Calculated properties

According to hybrid DFT (HSE06), the (100) surface of YPd3Au4 in I4/mmm (10.2 Å film) (remark: doubtful: it includes the strain energy of another functional's geometry) has a surface energy of 1.13 J m-2.
At the hybrid DFT (HSE06) level, tetragonal HfPdCu(110) surface in I4mm (14.3 Å film) (remark: doubtful: it includes the strain energy of another functional's geometry) shows a surface energy of 1.69 J m-2.